DFT results

Al diffusion along the Σ7 (21-30)[0001] symmetric tilt grain boundary in hcp Ru; GGA-PBEsol (remark: the same calculation in r2SCAN missed its lab check); segregation energy from its most stable site in bulk Ru (negative if bound) -0.85 eV